First-principles data

Al$_{5}$V$_{4}$ in I4/mmm, No. 139, manganese substituting for vanadium, 1 in 12
functional: r2SCAN
remark: doubtful: the cells may be in different spin or electronic states, so their differences needn't come from the stated change
lattice parameter a: 8.546 Å
c-axis lattice parameter: 3.636 Å
avg. dopant–NN distance (12 neighbors): 2.765 Å
atomic volume change ΔΩ/Ω$_{0}$: 3.728 %

MgCsI$_{3}$(10$\bar{1}$0) in P6$_{3}$/mmc, No. 194, 21.1 Å film
functional: r2SCAN+D4
remark: doubtful: it includes the strain energy of another functional's geometry
surface formation energy: 0.11 J m-2

Sc3Zr, (0001) film, about 8 Å thick, with Hf for the outermost Sc
functional: HSE12s
DOS within ~0.2 eV of E$_{F}$: 1.667 states/eV per atom

Ni$_{4}$Pd$_{3}$Co$_{2}$(001) in C2/m, No. 12, 11.0 Å film
functional: r2SCAN+rVV10
magnetic moment: 0.92 Bohr magnetons per atom

LiBC(11$\bar{2}$0) in P6$_{3}$/mmc, No. 194, 5.5 Å film
functional: PBEsol
ionization potential: 4.28 eV

ordered La$_{3}$AsSb$_{0.5}$P$_{0.5}$Bi in C2/m, No. 12
functional: r2SCAN
volumetric mass density: 6.601 g/cm^3
average nearest-neighbour interatomic distance: 3.128 Å
lattice parameter a: 19.71 Å
lattice constant b: 4.488 Å
c-axis lattice parameter: 9.073 Å
conventional unit cell angle β: 103.0 degrees

Zn2Si2As3Sb in C2, Bi substituting for Sb, 1 in 4
functional: r2SCAN
substitution energy: 0.58 eV

NbIr2 in I41/amd, (001) surface, 18.0 Å film
functional: LDA
DOS within ~0.2 eV of E$_{F}$: 0.642 states/eV per atom

GaAu$_{6}$Mg$_{5}$ in C2/m, No. 12, neutral magnesium on the gold site (next to 6 Au, 1 Ga and 7 Mg), 24-atom cell, from the pure elements
functional: mBEEF
remark: doubtful: it includes the strain energy of another functional's geometry
formation enthalpy: 0.63 eV

Zr$_{2}$PS$_{2}$ in R$\bar{3}$m, No. 166, iodine substituting for sulfur, 1 in 14
functional: LDA
DOS within ~0.4 eV of E$_{F}$: 0.336 states/eV per atom

Sn$_{2}$ZnBeAs$_{4}$(100) in I$\bar{4}$2m, No. 121, 11.5 Å film
functional: HSE06
computed bandgap: 0.35 eV

Cr$_{23}$C$_{6}$ in Fm$\bar{3}$m, No. 225, lutetium substituting for chromium (3-fold site), 1 in 23
functional: PBEsol
substitution energy: 2.44 eV

Ba$_{8}$Sb$_{5}$Te in I$\bar{4}$, No. 82, neutral nitrogen interstitial, 28-atom cell, from the pure elements
functional: HSE06
remark: doubtful: it includes the strain energy of another functional's geometry
formation enthalpy: 1.61 eV

AlAsSiS in P3m1, No. 156, 2D form, 3 layers
functional: HSE06+D3
remark: doubtful
ionization potential: 6.24 eV

NiZrHf$_{2}$ in P4/mmm, No. 123, palladium substituting for nickel, 1 in 8
functional: r2SCAN
substitution energy: -0.50 eV

ZnHg$_{4}$CdS$_{6}$ in Cm, No. 8
functional: PBEsol
bulk modulus: 63 GPa

ZnPtBa in P6$_{3}$/mmc, No. 194, lanthanum substituting for barium, 1 in 8
functional: PBEsol
remark: doubtful
DOS within ~0.4 eV of E$_{F}$: 0.463 states/eV per atom

InBiO$_{3}$ in Pnma, No. 62
functional: HSE06
computed E$_{g}$^dir: 3.785 eV

Ti5Ru6As, (001) film, about 13 Å thick (on the ordered crystal's own axes), with Mn for the outermost Ti
functional: HSE12s
computed bandgap: 0.00 eV

CuO$_{2}$F$_{2}$ in C2/m, No. 12
functional: SevenNet-0+D3(BJ) (machine-learned potential)
heat of formation: -0.82 eV atom⁻¹

trigonal LuH$_{3}$, zirconium substituting for lutetium, 1 in 6
functional: r2SCAN
substitution energy: 1.02 eV

CuY$_{2}$Se(100) in Cmcm, No. 63, 7.7 Å film
functional: r2SCAN+D3(BJ)
surface formation energy: 1.47 J m-2

rutile SnO$_{2}$ in P4$_{2}$/mnm, No. 136, iridium substituting for tin, 1 in 8
functional: LDA+U
total spin moment per cell: 1.031 μB
largest single-site spin moment (m$_{max}$): 0.593 μB

Al$_{3}$MnSc$_{3}$Si$_{2}$ in P$\bar{6}$2m, No. 189
functional: PBEsol
remark: not the ground state
bulk modulus: 109 GPa

AuAgBaS$_{2}$ in C2/m, No. 12, neutral barium interstitial, 30-atom cell
functional: optB88-vdW
computed largest E$_{g}$ near the Fermi energy: 0.935 eV
computed gap between the highest occupied and lowest unoccupied levels: 0.935 eV

Au$_{5}$Pt in Cmmm, No. 65
functional: r2SCAN
DOS within ~0.2 eV of E$_{F}$: 0.289 states/eV per atom

SnNiNb(110) in F$\bar{4}$3m, No. 216, 8.4 Å film
functional: PBEsol
remark: doubtful
DOS within ~0.2 eV of E$_{F}$: 0.581 states/eV per atom

Co6BSiGe in P-6
functional: r2SCAN
magnetic moment: 0.80 Bohr magnetons per atom

Pb2Sn2S3Se in R-3m, Tl substituting for Pb, 1 in 8
functional: r2SCAN
lattice parameter a: 4.199 Å
c-axis lattice parameter: 41.21 Å
avg. dopant–NN distance (6 neighbors): 3.116 Å
atomic volume change ΔΩ/Ω$_{0}$: -0.318 %

Ni$_{3}$CoTi$_{8}$ in C2/m, No. 12
functional: EAM (force field)
shear modulus (VRH average): 35.87 GPa
VRH Young's modulus: 97.72 GPa
highest Gamma-point phonon wavenumber of the calculated cell: 301.5 1/cm
energy relative to the composition-weighted average of Ti$_{2}$Co and Ti$_{2}$Ni in their I4/mmm forms: 0.059 meV atom⁻¹
VRH Poisson's ratio: 0.362
polycrystalline longitudinal sound velocity: 5.460 km/s

Sn$_{2}$TaHf$_{2}$Se$_{10}$ in C2/m, No. 12
functional: r2SCAN
DOS within ~0.4 eV of E$_{F}$: 0.174 states/eV per atom

Heusler GaNi$_{2}$Sc(110), 4.2 Å film
functional: HSE12s
DOS within ~0.2 eV of E$_{F}$: 0.469 states/eV per atom